Simulation summary

[DFT-r2SCAN] film of Rh on InAs(110): interface energy = 0.263 J/m²